Simulation summary

Compound, Space group, Method, Longitudinal speed of sound in a polycrystal [km/s], Transverse speed of sound in a polycrystal [km/s], Elastic Debye temperature [K]
cubic TaW₂Mo, Fm3̄m, EAM (force field), 5.108, 2.739, 359.3
monoclinic In₁₀N₂AsP₅Sb₂, Pm, PET-OMAD-S (machine-learned potential), 4.124, 2.059, 234.9